Q: What does r2SCAN meta-GGA give for the (11-1) face of LaTaO4 (C2/c) (outermost layer O, subsurface La)?
A: The surface energy is 1.1 J/m2.

Task: estimate the r2SCAN+rVV10 result for the (0001) face of K6Na3AlSb4 (P63/mmc) (outermost layer half a plane of Sb, subsurface 3 K).
Answer: surface energy 0.6 J/m2

Task: estimate the r2SCAN meta-GGA result for the (111) face of Cr2C (Pbcn) (outermost layer Cr, subsurface Cr and Cr).
Answer: surface energy 2.3 J/m2

Q: What does r2SCAN meta-GGA give for the (001) surface of tetragonal YOF (P4/nmm) (ending in half a plane of F over Y)?
A: The surface energy is 1.0 J/m2.

Q: What does r2SCAN+rVV10 give for the (010) surface of Ba6Bi3O (Cmc21) (ending in 2 Ba over Ba and 2 Bi)?
A: The surface energy is 0.6 J/m2.

Q: What does r2SCAN+rVV10 give for the (130) face of Rb2MnTe2 (Ibam) (outermost layer Rb, subsurface half a plane of Te and RbTe)?
A: The surface energy is 0.3 J/m2.

Task: estimate the r2SCAN meta-GGA result for the (100) face of PbO2 (Pnma) (outermost layer O, subsurface O and Pb).
Answer: surface energy 0.6 J/m2

Task: estimate the r2SCAN meta-GGA result for the (103) face of LaPd2Si2 (I4/mmm) (outermost layer Pd, subsurface Si).
Answer: surface energy 1.2 J/m2